DD-PBE0 on HSE06 geometries run on zincite (zinc monoxide), (Ag_Zn–N_O) defect complex, charge +3, spin 1/2, about Cs symmetry, nucleus: Zn with 3 O at 1.89 to 1.93 Å, 2.82 Å from the atom with the most spin, mean of 2 alike finished: quadrupole coupling eQVzz/h of ⁶⁷Zn = 55.0 MHz, net spin on the atom (in its Voronoi cell) = 0.009 electrons